## tetragonal Nb2VPt (P4_2/mmc), ferromagnetic order
hybrid DFT (HSE06) results
magnetic moment: 0.2 μB per atom

## tetragonal Cs2CoF5 (P4/mmm)
DFT (LDA) results
magnetic moment: 0.0 μB per atom